| crystal | space group | system | method | remark | surface energy [J/m²] |
|---|---|---|---|---|---|
| tetragonal Au2Mn (001) | I4/mmm | thickness t = 13.0 Å | DFT-PBE | doubtful: it includes the strain energy of another functional's geometry | 1.19 |
| monoclinic AgAu5 (100) | C2/m | thickness t = 14.3 Å | MACE-MPA-0 (machine-learned potential) | - | 0.62 |
| hexagonal MoW2N3 (10-10) | P-62m | thickness t = 12.9 Å | DFT-r2SCAN | doubtful: it includes the strain energy of another functional's geometry | 2.18 |
| rhombohedral Hg2STe (11-20) | R3m | thickness t = 6.6 Å | DFT-r2SCAN | - | 0.16 |